r2SCAN gives the (0 0 1) surface plane of Ni2Sc2Zr (space group No. 12) an E_vac − E_F of 3.4 eV. r2SCAN gives the (11-20) surface of hexagonal YGaO3 (space group P63cm) an ionisation energy of 6.1 eV. r2SCAN gives the (0001) surface plane of Li4MgSb2 (space group No. 166) an adsorption energy of intact H2 (r²SCAN) of -0.06 eV. BEEF-vdW, on RPBE's structures gives the (001) surface of KPd4Se2Cl4 (space group P-42m) (slab: large) (remark: relaxed again to a volume 11% larger than its try's) a ΔE_ads of O* (DFT, BEEF-vdW) of 3.57 eV, an E_ads of OOH (BEEF-vdW) of 4.31 eV and a ΔΔE_ads(O − OOH) from DFT with BEEF-vdW of -0.74 eV. r2SCAN predicts that Na3Ti14N18 (space group P-31m) has a ΔH_f of -1.7 eV atom⁻¹. r2SCAN gives GeSeSr3 (space group No. 62) a D_calc of 3.87 g cm⁻³, a signed distance to the hull of all other phases (positive above) of 100 meV/atom and an atomization energy per atom of 3.60 eV atom⁻¹. r2SCAN gives Al8Cu9Rh (space group No. 164) an incompressibility of 148 GPa. r²SCAN+rVV10 predicts that the (1 1 1) surface plane of Al4CRbScSe6 (space group No. 216) has a surface energy per unit area of 1.0 J m⁻².